Calculated properties

tetragonal NpAsTe in P4/nmm by DFT-PBEsol → V/N 23.7 A^3/atom
monoclinic Cd3MnMg4S4Te4 in Cm, uniaxially strained by +4.5% along [010] by DFT-r2SCAN → V/N 28.7 A^3/atom
cubic SnCoMnHf in F-43m by PET-OMat-S (machine-learned potential) → V/N 15.2 A^3/atom
tetragonal Ir2PdTa3 in P4/mmm by MACE-MPA-0 (machine-learned potential) → V/N 16.3 A^3/atom
cubic NiMoNb2 in Fm-3m by DFT-PBEsol → V/N 15.3 A^3/atom
Ta3Nb4Co6 in R-3m, +1.5% biaxial strain in the (0001) plane by DFT-r2SCAN → V/N 14.3 A^3/atom
orthorhombic RbFr3BrCl3 in Amm2 by DFT-r2SCAN → V/N 44.7 A^3/atom
cubic ZnCdK2F6 in Fm-3m by DFT-HSE06 → V/N 15.4 A^3/atom
tetragonal ZrAl2BaO6 in P4/mmm by DFT-PBEsol → V/N 10.4 A^3/atom
trigonal Sn2Ge3C in P3m1 by MACE-MPA-0 (machine-learned potential) → V/N 22.7 A^3/atom
monoclinic GeIBr2 in C2/m by MACE-MPA-0+D3(BJ) (machine-learned potential) → V/N 38.6 A^3/atom
hexagonal Al3InS4 in P6_3mc, +3% (0001) biaxial strain by rev-vdW-DF2 → V/N 23.8 A^3/atom